InGaZnO4 quenched into the amorphous state at 270 K ps⁻¹, In atom (bonded to 5 O; 3.92 Å from the defect) at interstitial H (charge -1; as a hydroxyl; nearest metals In at 2.5 Å, In at 2.5 Å, In at 2.8 Å, Zn at 2.8 Å and In at 3.0 Å)
functional: LAK on r2SCAN geometries
remark: such values missed their lab check, which had only other elements; a learned potential made the glass; metals trap two of the electrons, and in HSE06 such forms are almost never as stable as charge +1
¹¹⁵In quadrupolar coupling constant C_Q: 339 MHz

glassy In2O3, In atom (bonded to 5 O at 2.05 to 2.28 Å), pristine, quenched model 2
functional: LAK on r2SCAN geometries
remark: such values missed their lab check, which had only other elements; a learned potential made the glass
¹¹⁵In quadrupolar coupling constant C_Q: -144 MHz

In-Ga-Zn oxide (amorphous, 10:1:1 metal atomic ratio), In atom (bonded to 6 O; 3.60 Å from the defect) at an O vacancy holding one H (charge -1; as H on metal; the missing O was bonded to 2 In and 1 Ga; nearest metals Ga at 2.0 Å, In at 2.7 Å, In at 3.0 Å, In at 3.1 Å and In at 3.4 Å)
functional: HSE06 on r2SCAN geometries
remark: such values missed their lab check, which had only other elements; a learned potential made the glass; it may ionize in a larger cell; metals trap two of the electrons, and in HSE06 such forms are almost never as stable as charge +1; includes a lasting rearrangement of the glass
¹¹⁵In quadrupolar coupling constant C_Q: -219 MHz

amorphous In-Ga oxide (In:Ga = 3:1), In atom (with a share of the trapped electrons; neighbours O at 2.06, 2.16, 2.27 and 2.47 Å; nearest metal In at 2.80 Å; 3.88 Å from the defect) at interstitial H (charge -1; as a hydroxyl; nearest metals In at 2.7 Å, In at 2.7 Å, In at 2.7 Å, In at 2.8 Å and In at 2.9 Å)
functional: HSE06 on r2SCAN geometries
remark: such values missed their lab check, which had only other elements; a learned potential made the glass; it may ionize in a larger cell; metals trap two of the electrons, and in HSE06 such forms are almost never as stable as charge +1
¹¹⁵In quadrupolar coupling constant C_Q: -389 MHz
asymmetry η_Q of the quadrupole coupling tensor: 0.80

In-Ga-Zn oxide (amorphous, 4:1:1 metal atomic ratio), In atom (bonded to 5 O and 1 H; to 6 O without the defect; 2.18 Å from the defect) at an O vacancy holding two H (charge 0; as two H on metals; the missing O was bonded to 3 In and 1 Ga; nearest metals In at 2.2 Å, In at 2.2 Å, In at 2.2 Å, Ga at 2.3 Å and In at 3.1 Å)
functional: LAK on r2SCAN geometries
remark: such values missed their lab check, which had only other elements; a learned potential made the glass
¹¹⁵In quadrupolar coupling constant C_Q: 132 MHz

In-Ga-Zn oxide (amorphous, 3:1:2 metal atomic ratio), In atom (bonded to 5 O at 2.04 to 2.17 Å), pristine, quenched model 2
functional: r2SCAN
remark: such values missed their lab check, which had only other elements; a learned potential made the glass
¹¹⁵In quadrupolar coupling constant C_Q: -183 MHz
asymmetry η_Q of the quadrupole coupling tensor: 0.43

amorphous indium zinc oxide with an atomic In:Zn ratio of 1:1, In atom (bonded to 5 O; to 6 O without the defect; 3.19 Å from the defect) at an O vacancy holding two H (charge +2; as one H on metal and a hydroxyl; the missing O was bonded to 4 In; nearest metals In at 2.0 Å, In at 2.1 Å, In at 2.4 Å, In at 2.6 Å and In at 3.5 Å)
functional: LAK on r2SCAN geometries
remark: such values missed their lab check, which had only other elements; a learned potential made the glass; the sign means little, as η is near 1
¹¹⁵In quadrupolar coupling constant C_Q: 144 MHz

amorphous In-Ga-Zn oxide (In:Ga:Zn = 2:1:3), In atom (bonded to 6 O; 2.73 Å from the defect) at interstitial H (charge -1; as a hydroxyl; nearest metals Zn at 2.3 Å, Zn at 2.4 Å, Zn at 2.5 Å, In at 2.5 Å and Zn at 2.7 Å)
functional: r2SCAN
remark: such values missed their lab check, which had only other elements; a learned potential made the glass; it may ionize in a larger cell; metals trap two of the electrons, and in HSE06 such forms are almost never as stable as charge +1; includes a lasting rearrangement of the glass
¹¹⁵In quadrupolar coupling constant C_Q: -126 MHz
asymmetry η_Q of the quadrupole coupling tensor: 0.72

In-Ga-Zn oxide (amorphous, 4:2:3 metal atomic ratio), In atom (bonded to 6 O; 3.69 Å from the defect) at an O vacancy (charge +2; the missing O was bonded to 1 In, 1 Ga and 1 Zn; nearest metals Zn at 2.0 Å, Ga at 2.5 Å, In at 2.5 Å, Zn at 3.2 Å and Ga at 3.6 Å)
functional: LAK on r2SCAN geometries
remark: such values missed their lab check, which had only other elements; a learned potential made the glass
¹¹⁵In quadrupolar coupling constant C_Q: 219 MHz